DFT results

According to PET-OMAD-S+D3(BJ) (machine-learned potential), RbCdSb (space group P4/nmm, No. 129) (-1.2% biaxial strain in the (001) plane) has a strain-induced change in total energy of 1.451 meV atom⁻¹ and a mean in-plane stress (negative in compression) of -0.638 GPa.
At the optB88-vdW level, HfSSe (space group P3m1, No. 156) (+3% uniaxial strain along [0001]) shows a strain-induced change in total energy of 2.240 meV atom⁻¹ and a stress along the uniaxial loading direction (positive for tension) of 0.901 GPa.
According to PBE+D3(BJ), LaTaCl8 (space group P2, No. 3) has a V/N of 29 Å3/atom.
According to PBEsol, Y3In2N5 (space group R-3m, No. 166) has a theoretical direct gap E_g,dir of 0.988 eV.